Computed values

vdW-DF-cx gives CaAl₂SnO₆ (space group R32) a me* of 0.31 m_e. PBEsol predicts that ZnSiO₃ (zinc metasilicate) (space group Cm) (+1% equibiaxial strain in (001)) has a me* of 0.31 m_e.